When a Pd atom occupying a Ta lattice site in TiTaN$_2$ [No. 141] (ordered alloy) is calculated with r2SCAN (remark: not checked against measurements), the solution energy (against bulk Pd and bulk Ta) is 3.08 eV.
We ran PBEsol on r2SCAN geometries on a Ni atom occupying a Rh lattice site in RhAl (rhodium aluminide) [No. 221] (Δμ$_i$ ≤ 0 and vacancy E$_f$ ≥ 0 as the only bounds on the rich limits, no limits from other compounds) (remark: not checked against measurements) and found that its solution energy (Rh-rich, Ni from bulk Ni) is 1.17 eV and its solution energy (Al-rich, Ni from bulk Ni) is -0.77 eV.
When a Re atom occupying a Si lattice site in Ni$_2$Si (dinickel silicide) [No. 62] is calculated with PBEsol on r2SCAN geometries (remark: not checked against measurements), the solution energy (against bulk Re and bulk Si) is 3.49 eV.
We ran r2SCAN on an extra P atom in amorphous TiSi (relaxed from the largest voids, mean over sites) (remark: not checked against measurements; a learned potential made the glass) and found that its solution energy (against bulk P) is -0.40 eV.
We ran r2SCAN on an extra Zn atom in amorphous Ir45Ta55 (relaxed from the largest voids, mean over sites) (remark: not checked against measurements; a learned potential made the glass) and found that its solution energy (against bulk Zn) is 0.20 eV.
We ran PBE0-D3(BJ) on r2SCAN+rVV10 geometries on one Ne atom in amorphous-phase Sc$_2$O$_3$ (at the minimum-energy site of one simulation cell, centre 1.94 Å from the closest atom of the guest-free glass, closest contact Ne···O = 2.42 Å) (remark: not checked against measurements; a learned potential made the glass; bonds of the glass change) and found that its solution energy (from the free gas, negative if bound) is 0.99 eV.
When an Os interstitial in Mo$_3$Si (trimolybdenum silicide) [No. 223] is calculated with PBEsol on r2SCAN geometries (remark: not checked against measurements; a lower, disordered structure isn't counted; it pushes an atom of Si off its site), the solution energy (against bulk Os) is 7.03 eV.
We ran HSE06 on r2SCAN geometries on an extra Pt atom in hydrogenated amorphous silicon nitride (SiN:H) with 20% H (charge 0, mean over cells' lowest sites) (remark: not checked against measurements; the glass is a bond-switching model; the glass settled further in some cells) and found that its solution energy (against a free Pt atom) is -4.74 eV.
When a Nb atom occupying a Ti lattice site in TiN (titanium nitride) [No. 225] (Δμ$_i$ ≤ 0 and vacancy E$_f$ ≥ 0 as the only bounds on the rich limits, no limits from other compounds) is calculated with RPBE on r2SCAN geometries (remark: not checked against measurements), the solution energy (Ti-rich, Nb from bulk Nb) is 0.47 eV and the solution energy (N-rich, Nb from bulk Nb) is -1.29 eV.
When a Bi atom occupying a W lattice site in WC (tungsten carbide) [No. 187] is calculated with PBEsol on r2SCAN geometries (remark: not checked against measurements), the solution energy (against bulk Bi and bulk W) is 8.17 eV.
When interstitial Ta in a-SiN:H with 20 at.% H (in charge state +4, E$_F$ = (E$_{VBM}$ + E$_{CBM}$)/2, averaged over the most favourable site per cell) is calculated with HSE06 on r2SCAN geometries (remark: not checked against measurements; the glass is a bond-switching model; the guest binds to a flaw of the glass in some cells), the solution energy (against a free Ta atom) is -1.79 eV.
We ran RPBE on r2SCAN geometries on a Rh atom occupying a Ta lattice site in TaN (tantalum nitride) [No. 187] (Δμ$_i$ ≤ 0 and vacancy E$_f$ ≥ 0 as the only bounds on the rich limits, no limits from other compounds) (remark: not checked against measurements) and found that its solution energy (Ta-rich, Rh from bulk Rh) is 3.35 eV and its solution energy (N-rich, Rh from bulk Rh) is 1.46 eV.
When a Cr atom occupying a Mo lattice site in MoC (molybdenum monocarbide) [No. 187] (Δμ$_i$ ≤ 0 and vacancy E$_f$ ≥ 0 as the only bounds on the rich limits, no limits from other compounds) is calculated with optB86b-vdW on r2SCAN geometries (remark: not checked against measurements), the solution energy (Mo-rich, Cr from bulk Cr) is 0.66 eV and the solution energy (C-rich, Cr from bulk Cr) is 0.21 eV.
We ran r2SCAN on a Mn atom occupying an Al lattice site in ScAl [No. 221] (remark: not checked against measurements) and found that its solution energy (against bulk Mn and bulk Al) is 0.66 eV.
When an extra Zr atom in amorphous Si3N4 (charge +1, Fermi level at mid-gap, mean over cells' lowest sites) is calculated with HSE06 on r2SCAN geometries (remark: not checked against measurements; a learned potential made the glass; the guest binds to a flaw of the glass in some cells; an electronic state is unsure), the solution energy (against a free Zr atom) is -5.72 eV.
When a Li atom occupying an Al lattice site in Ti$_2$AlN [No. 194] is calculated with optB86b-vdW on r2SCAN geometries (remark: not checked against measurements), the solution energy (against bulk Li and bulk Al) is 1.56 eV.
When a Cd atom occupying a N lattice site in Ta$_4$N$_3$ [No. 139] (NaCl-type lattice with ordered vacancies, most favourable of the nonequivalent sites) is calculated with r2SCAN (remark: not checked against measurements; the ideal crystal is unstable in this method), the solution energy (against bulk Cd and N2) is 9.94 eV.
When one Ar atom in amorphous-phase Hf$_2$Si$_2$O$_5$N$_2$ (at the minimum-energy site of one simulation cell, centre 2.68 Å from the closest atom of the guest-free glass, closest contact Ar···O = 2.84 Å) is calculated with rev-vdW-DF2 on r2SCAN+rVV10 geometries (remark: not checked against measurements; a learned potential made the glass), the solution energy (from the free gas, negative if bound) is 0.18 eV.
When hydrogen trapped by the silicon vacancy in MoSi$_2$ (molybdenum disilicide) [No. 139] (H coordinated by 1 Mo and 4 Si, vacancy formation energy included, H referenced to H$_2$ gas and removed Si to elemental Si) is calculated with r2SCAN+rVV10 on rescaled r2SCAN geometries (remark: not checked against measurements; vacancy energies converge slowly with the cell's size in this crystal), the solution energy (without zero-point energy) is 2.05 eV and the solution energy (with zero-point energy from r2SCAN) is 2.06 eV.
When a Li atom occupying a W lattice site in W$_2$C (ditungsten carbide) [No. 162] is calculated with optB86b-vdW on r2SCAN geometries (remark: not checked against measurements), the solution energy (against bulk Li and bulk W) is -0.02 eV.
When carbon trapped by the silicon vacancy in TiSi$_2$ (titanium disilicide) [No. 63] (energetically favoured Si site, C bonded to 2 Si and 2 Ti, formation of the vacancy counted, C from diamond, displaced Si to its elemental reservoir) is calculated with RPBE on rescaled r2SCAN geometries (remark: not checked against measurements), the solution energy (without zero-point energy) is 1.98 eV.
When a Hf atom occupying a Ru lattice site in RuSi (ruthenium monosilicide) [No. 221] (Δμ$_i$ ≤ 0 and vacancy E$_f$ ≥ 0 as the only bounds on the rich limits, no limits from other compounds) is calculated with r2SCAN (remark: not checked against measurements; may not be converged with the cell's size), the solution energy (Ru-rich, Hf from bulk Hf) is 1.60 eV and the solution energy (Si-rich, Hf from bulk Hf) is 1.33 eV.
When hydrogen trapped by the nitrogen vacancy in Ta$_5$N$_6$ [No. 193] (N vacancy creation plus H insertion beside 4 Ta, chemical potentials set by H$_2$ gas and pure nitrogen) is calculated with RPBE on rescaled r2SCAN geometries (remark: not checked against measurements; the real crystal is probably full of vacancies, unlike this ideal one), the solution energy (without zero-point energy) is 1.67 eV and the solution energy (with zero-point energy from r2SCAN) is 1.73 eV.
When a N interstitial in VSi$_2$ (vanadium disilicide) [No. 180] (energetically preferred site, N with 2 Si and 3 V neighbors, NH$_3$ as the N source, H$_2$ released) is calculated with r2SCAN (remark: not checked against measurements), the solution energy (without zero-point energy) is 2.74 eV and the solution energy (with zero-point energy) is 2.34 eV.